amorphous SiO2 with 4.1 OH groups/nm², Si atom (in Cl5Si2; bonded to 2 Cl and Si, and to O of the surface) of the adsorbed product of the step O-H* + Si2Cl6 → O-Si(SiCl3)Cl2* + HCl (SiCl3 = trichlorosilyl), areal coverage of 0.69 per square nanometer by r²SCAN on r²SCAN+rVV10 geometries (remark: one small patch, and a learned potential made the glass; the surface is metastable, as it has a lower form; the product may have lower forms) -> net Bader charge of the silicon atom in the ground state 2.40 e, Bader charge on Si in the core-hole state, including the charge of the hole 1.70 e, screening electrons gained by the adsorbate with the core hole (Bader count, which overstates charge transfer) 0.21
a-In–Ga–Zn–O with cation ratio In:Ga:Zn = 2:1:3, O atom (bonded to 1 In and 3 Zn; 2.96 Å from the defect) at interstitial H (charge +1; as a hydroxyl; nearest metals Zn at 2.3 Å, Zn at 2.3 Å, Zn at 2.7 Å, Zn at 2.7 Å and Ga at 2.8 Å) by r2SCAN (remark: such values missed their lab check; a learned potential made the glass) -> ¹⁷O quadrupole coupling constant (C_Q) 2.58 MHz, EFG tensor asymmetry 0.83
zinc-blende ZnS in F-43m, Cu on Zn's site, in its lowest form at each charge by HSE06 (remark: not checked against measurements) -> relaxation volume at charge -1, Fermi level at the top of the valence band -4.0 Å3, V_rel (q = -1, EF = CBM) -14.1 Å3, change in formation energy per unit tensile biaxial strain in the (001) plane for charge state -1 with the Fermi level at the valence band maximum 16 meV/%, linear coefficient of E_f(ε) for uniaxial stress in the [110] direction, ε > 0 in tension, charge state -1, εF at the VBM 8 meV/%
CHCHCHC(CH)CHC(ads) on CN-precovered Ru(0001) with a CN areal density of 2.0 × 10^14 cm⁻², slab cell with a surface area of 1.02 nm² by RPBE//rev-vdW-DF2 (remark: the same calculation in rev-vdW-DF2 missed its lab check on clean surfaces) -> ΔEf [CH4(g)/H2(g) reference] 8.87 eV, adsorption energy relative to that on the clean surface (positive = destabilized) 0.21 eV
Ni2HfGa in Fm-3m, r2SCAN structure by LAK + Boltzmann transport with a constant relaxation time (remark: the same calculation in r2SCAN missed its lab check on Hall coefficients for a constant mean free path; the mean Hall coefficient's sign depends on the scattering that is assumed) -> normal Hall coefficient at 295 K (low field, negative for n-type conduction) 0.876 ×10⁻¹⁰ m³/C
underdense amorphous InGaZnO4 of density 4.75 g/cm³, In atom (bonded to 4 O; to 5 O without the defect; 2.27 Å from the defect) at an O vacancy (charge 0; the missing O was bonded to 3 In; nearest metals In at 1.8 Å, In at 1.9 Å, In at 2.3 Å, Ga at 3.2 Å and Zn at 3.6 Å) by r2SCAN (remark: such values missed their lab check, which had only other elements; a learned potential made the glass) -> indium-115 quadrupolar coupling C_Q -338 MHz, EFG tensor asymmetry 0.87
CH adlayer on Si-terminated TiSi2 (C54) (111), slab cell with a surface area of 1.36 nm² by r²SCAN+rVV10//rev-vdW-DF2 (remark: not checked against measurements; the surface itself rearranges; may be too high, as it was run without spin) -> adlayer formation energy per adsorbate at 5.1/nm², with gaseous CH4 and H2 as reference states 1.22 eV, adlayer formation energy per adsorbate at 8.8/nm², with gaseous CH4 and H2 as reference states 1.37 eV, adlayer formation energy per adsorbate at 11.0/nm², with gaseous CH4 and H2 as reference states 1.47 eV, adlayer formation energy per adsorbate at 11.7/nm², with gaseous CH4 and H2 as reference states 1.60 eV
amorphous In-Ga-Zn oxide (In:Ga:Zn = 1:3:2), Ga atom (neighbours O at 1.80, 1.85, 1.85 and 1.88 Å; nearest metal In at 3.03 Å; 2.51 Å from the defect) at interstitial H (charge 0; as H on metal; nearest metals Zn at 1.6 Å, Ga at 2.5 Å, Zn at 2.8 Å, Ga at 3.0 Å and In at 3.2 Å) by r2SCAN (remark: a learned potential made the glass; the structure isn't a minimum in HSE06; this form is never the stable one in HSE06) -> l = 0 component of the spin population in the atom's PAW augmentation sphere -0.001 electrons, np↑ − np↓ within the atomic PAW sphere -0.002 electrons, d component of the site-projected spin magnetisation (PAW sphere) 0.000 electrons